Q: What does r2SCAN give for Ge-substituted BAs (F-43m, B-site dopant fraction 3.12%, dopant concentration 1.1×10²¹ cm⁻³) (neutral dopants on a regular lattice, r2SCAN cell of the dopant-free crystal, SOC off) (remark: the same calculation in HSE06 missed its lab check)?
A: The theoretical doped-minus-undoped band gap difference using the host-like band edges is -0.078 eV.